We ran RPBE//r2SCAN+rVV10 on the etch step *Ga + *OH + HF(g) → *Ga-F + H2O(g) (HF turning OH into H2O; once the site has reacted with 1 HF) on uncovered (010) surface of beta-phase Ga2O3 (1.37 nm² supercell) (remark: not checked against measurements; a higher saddle may lie on the way; includes a rearrangement after desorption; the surface is metastable, as it has a lower form) and found that its overall barrier (largest rise from any state to a later one, desorption included) is 0.97 eV.
When diffusion of subsurface O toward the Al/Rh-terminated RhAl(110) surface (1.3 O/nm², subsurface (≤ 2.15 Å deep) → surface, most stable site of each) is calculated with RPBE on rescaled rev-vdW-DF2 geometries (remark: not checked against measurements), the overall barrier (without zero-point energy) is 0.10 eV.
We ran BEEF-vdW on rescaled rev-vdW-DF2 geometries on inward diffusion of P at the Pt(111) surface (2.1 P atoms/nm², from its most stable site on the surface to that up to 2.15 Å deep) (remark: not checked against measurements; the highest saddle may be that of a move along the surface) and found that its overall barrier (without zero-point energy) is 1.34 eV.
We ran r2SCAN+rVV10 on the etch step *PH2 + *PH → *P + PH3(g) (PH3 forming from PH2 and a neighbouring PH; once the site has reacted with 3 HF) on InP(110) at zero adsorbate coverage (surface unit cell of 1.47 nm²) (remark: not checked against measurements; a better way to the gas may need less; a higher saddle may lie on the way; the initial surface may have a lower form; the reference surface relaxed to a lower form; the saddle covers only a later part of the step) and found that its overall barrier (largest rise from any state to a later one, desorption included) is 2.02 eV.
When the ligand transfer F* + HI → I* + HF, which hands I to a top Sc atom (originally bonded to 5 F) on five-coordinate site of ScF3(100) (surface unit cell of 1.62 nm²) is calculated with RPBE//r2SCAN+rVV10 (remark: r2SCAN+rVV10 missed its lab check on barriers; a barrierless path may exist; a higher saddle may lie on the way; a more strongly bound state lies off this path; the saddle covers only a later part of the step; the saddle may be that of another motion), the overall barrier (largest rise from any state to a later one, desorption included) is 0.70 eV.
We ran HSE06-D3(BJ)//r2SCAN+rVV10 on the ligand transfer F* + SiCl4 → Cl* + SiFCl3, which hands Cl to a top Zr atom (originally bonded to 6 F; already with 2 Cl in place of as many F) on (100) face of β-ZrF4 (surface unit cell of 1.54 nm²) (remark: r2SCAN+rVV10 missed its lab check on barriers; includes a rearrangement after desorption) and found that its overall barrier (largest rise from any state to a later one, desorption included) is 1.68 eV.
We ran rev-vdW-DF2 on F diffusion into the Mo(111) surface (weakest-bound atom of a 5.8 atoms/nm² F adlayer (3 per supercell), from its preferred adsorption site to its preferred subsurface site in the top 2.15 Å, others still adsorbed) (remark: not checked against measurements; metastable, as a structure with another adatom moved lies lower; a lower route may have been missed) and found that its overall barrier (without zero-point energy) is 5.57 eV, its zero-point correction to the barrier is 0 eV and its rate prefactor (300 °C) is 2.1e+12 s⁻¹.
We ran BEEF-vdW on rescaled rev-vdW-DF2 geometries on inward diffusion of C at the Ti(0001) surface (1.9 C atoms/nm², from its most stable site up to 2.15 Å deep to that 2.15 to 4.3 Å deep) (remark: the same calculation in rev-vdW-DF2 missed its lab check; magnetic, but relaxed without spin; a whole plane shifted sideways, so it may depend on the slab's size) and found that its overall barrier (without zero-point energy) is 1.31 eV.
We ran rev-vdW-DF2//r2SCAN+rVV10 on the ligand transfer F* + TiCl4 → Cl* + TiFCl3, which hands Cl to a top Al atom (originally bonded to 2 O and 2 F) on fluorinated α-Al2O3 (0001) surface with an F coverage of 10.2 nm⁻² (surface unit cell of 1.37 nm²) (remark: r2SCAN+rVV10 missed its lab check on barriers; a higher saddle may lie on the way; a lower path may exist; a more strongly bound state lies off this path; the starting site has a lower form) and found that its overall barrier (largest rise from any state to a later one, desorption included) is 0.70 eV.
We ran BEEF-vdW on rescaled rev-vdW-DF2 geometries on penetration of atomic hydrogen into the silicon-terminated (110) surface of Mo3Si (weakest-bound atom of a 10.3 atoms/nm² H adlayer (7 per supercell), from its preferred adsorption site to its preferred subsurface site in the top 2.15 Å, others still adsorbed) (remark: not checked against measurements; a lower route may have been missed) and found that its overall barrier (without zero-point energy) is 1.06 eV.
We ran rev-vdW-DF2 on outward diffusion of C at the Si-terminated ZrSi2(021) surface (axes c < a < b, 1.6 C atoms/nm², from its most stable site up to 2.58 Å deep to that on the surface) (remark: not checked against measurements; a host atom moved far off its site) and found that its overall barrier (without zero-point energy) is 1.02 eV, its zero-point correction to the barrier is -0.02 eV and its rate prefactor (300 °C) is 6e+12 s⁻¹.
We ran HSE06-D3(BJ)//r2SCAN+rVV10 on the ligand transfer F* + SiCl(CH3)3 → Cl* + SiF(CH3)3, which hands Cl to a top Zr atom (originally bonded to 5 F and 3 O) on fluorinated (-111) surface of monoclinic ZrO2 with 18.0 F atoms per nm² (surface unit cell of 1.33 nm²) (remark: r2SCAN+rVV10 missed its lab check on barriers; a lower path may exist; other bonds change too; the product has a lower form; the starting site has a lower form; the surface is metastable, as it has a lower form) and found that its overall barrier (largest rise from any state to a later one, desorption included) is 1.45 eV.